DFT results

1. Ga2AlN2Sb [I-4m2]: PET-MAD-S 1.6 (machine-learned potential) (remark: without LO-TO splitting) highest-frequency Γ mode without LO–TO splitting 695 cm^-1
2. A15 V3Pb [Pm-3n]: DFT (r2SCAN) (remark: without LO-TO splitting) highest-frequency Γ mode without LO–TO splitting 238 cm^-1
3. GaS, two-dimensional structure: optB88-vdW (remark: without LO-TO splitting) highest-frequency Γ mode without LO–TO splitting 355 cm^-1
4. B2 ScRu [Pm-3m]: PW91 (remark: without LO-TO splitting) highest-frequency Γ mode without LO–TO splitting 216 cm^-1